Calculated properties

Q: What does HSE06 ΔSCF on r2SCAN+rVV10 geometries give for a C atom (in C5H7O2; bonded to 3 H and C; one of 2 alike) of reacted acetylacetone (enol) (split into C5H7O2 (on Ga) and H (on N)) on bare, unpassivated (10-10) GaN (coverage 1.01 per nm²) (remark: its lab check passed, but had no case like this; other products may be lower)?
A: The C 1s core-level binding energy (CLBE, from the surface's pre-adsorption vacuum level, aligned to one measured peak) is 290.05 eV.

Task: estimate the r2SCAN+rVV10 result for a 5-atom Ta nanocluster on a single-layer 1T-HfS2 nanosheet (lowest flat-lying form).
Answer: closest Ta···Ta contact within the cluster 2.63 angstrom, distance to the nearest surface S atom 2.34 angstrom, net Bader charge of the cluster 3.31 e, net spin magnetisation of the cluster by Hirshfeld partitioning 0.9 μ_B and cluster–support adhesion energy, E_adh (gas-phase cluster fixed in the adsorbed geometry as reference, positive for binding) 12.83 eV

Q: What does rev-vdW-DF2//r2SCAN+rVV10 give for the etch step (*O)2GeF2 + H2O(g) → (*O)GeF2(OH) + *OH (H2O breaking the Ge-O back bond; once the site has reacted with 1 HF; Ge in place of the reacting Si atom) on hydroxylated (101) face of α-cristobalite (SiO2) bearing 4.9 Q³ silanols per nm² (1.63 nm² cell) (remark: not checked against measurements)?
A: The adsorption energy E_ads before reaction (negative = exothermic) is -0.50 eV, the reaction energy ΔEr (product relative to isolated reactants) is -0.06 eV and the energy change on forming the product from the separated reactants at the most favourable site identified is -0.35 eV.

Q: What does RPBE on rescaled r2SCAN geometries give for an unsupported (110) film with a thickness of 1.88 nm, made of cobalt disilicide (CoSi2) (Fm-3m) (10 atomic layers, 300 K, current along [1-10]) (remark: not checked against measurements)?
A: The ballistic conductance per unit width G/W is 15.9 G₀/nm, the ballistic conductance per unit area is 0.648 ×10¹⁵ S/m², the area-normalized ballistic conductance relative to bulk is 0.827 and the conductivity relative to bulk at the same constant relaxation time is 0.709.

Q: What does RPBE//r2SCAN+rVV10 give for the reaction Mg* + Cl* + CH3OH(g) → Mg(OCH3)* + HCl(g) at a top Mg atom (originally bonded to 5 Cl) on (10-14) facet of MgCl2 (1.56 nm² cell) (remark: not checked against measurements)?
A: The ΔE_rxn for the ligand-uptake step is 0.36 eV.

Task: estimate the HSE06 ΔSCF on r2SCAN geometries result for an In atom (with a share of the trapped electrons; neighbours O at 2.15, 2.21, 2.24, 2.27 and 2.42 Å; nearest metal In at 3.20 Å; 1.81 Å from the defect) at an O vacancy (charge 0; the missing O was bonded to 3 In; nearest metals In at 1.8 Å, In at 1.8 Å, In at 3.0 Å, In at 3.2 Å and In at 3.5 Å) in amorphous In-Ga-Zn oxide (In:Ga:Zn = 10:1:1) (remark: not checked against measurements; a learned potential made the glass).
Answer: indium 3d core-level binding energy minus its mean value in the film without defects -0.27 eV

Q: What does DFT (r2SCAN) give for CsCl-type CdCa (r2SCAN structure)?
A: The resistivity–mean free path product, constant-λ approximation is 10.6 ×10⁻¹⁶ Ω m².

Q: What does ωB97X-D3(BJ) give for the gas-phase ligand exchange Ru(CH3)Cp(CO)2 + AlH3 → RuH(CH3)(CO)2 + AlH2Cp?
A: The entropy change of the reaction at 298 K and 1 bar is 63.0 J/(mol K) and the ΔZPE_rxn is -1.0 kJ/mol.